First-principles data

rev-vdW-DF2 predicts that Rh2Al2Sn (space group P-3m1) has a formation energy of -0.62 eV/atom.
SCC-DFTB+LJ (tight binding) predicts that C18H12 (space group C2/c) (at 2 GPa) (remark: doubtful) has a mean electron effective mass of 4.73 m_e.
r²SCAN predicts that Sc3Pd2GaSn3 (space group P-6) (on the lattice of Sc3Pd2Al3Ga) has a mean distance to the nearest neighbour of 2.632 Å and a mean distance from the Sn site to its 12 nearest neighbours of 2.928 Å.
r²SCAN-L gives MgGeTeO6 (space group P312) a volume of 10.8 Å³/atom.
rVV10 predicts that C2H2Cl4 (space group P21/c) (at 1.5 GPa) has a volume of 15.9 Å³/atom.
PET-MAD-S 1.6+D3(BJ) (machine-learned potential) predicts that InBiSb2S3Te3 (space group Pm) (remark: without LO-TO splitting) has a highest zone-center phonon frequency of 253 cm-1.
GGA-PBEsol gives MnPd3PtNi3 (space group P-4m2) (remark: doubtful) a density of 11.99 g/cm³, a mean distance to the nearest neighbour of 2.572 Å, a lattice constant a of 3.737 Å, a lattice constant c of 7.388 Å and a mean distance from the Pd site to its 12 nearest neighbours of 2.651 Å.
GGA-PBEsol gives Au2Ag6P (space group Immm) an elastic Debye temperature of 204.6 K.
PET-MAD-S 1.6 (machine-learned potential) predicts that Pd2Pt6Ga (space group Imm2) has a bulk modulus of 204 GPa.
HSE06+D3 predicts that C2H3P (space group Cmc21) has a computed band gap of 4.66 eV.
BLYP gives Ir2NbVO8 (space group Pmmm) a volume of 11.5 Å³/atom.
r²SCAN gives Ca2AlNbO6 (space group Fm-3m) a computed smallest direct gap of 3.475 eV.
PET-OMat-S (machine-learned potential) predicts that Ru2AgCu5 (space group P3m1) has a volume of 13.2 Å³/atom.
MS0 predicts that Pt2In (space group P63/mmc) (+1% biaxial strain in the (0001) plane) has a volume of 16.7 Å³/atom.
rVV10 predicts that C4O2Se4 (space group P21/c) has a volume of 18.8 Å³/atom.
GGA-PBEsol predicts that Li2MoF6 (space group P312) has a density of states within about 0.2 eV of the Fermi level of 0.858 states/eV per atom, a spin polarisation near the Fermi level of 100 % and a largest spin moment on one atom of 1.679 μB.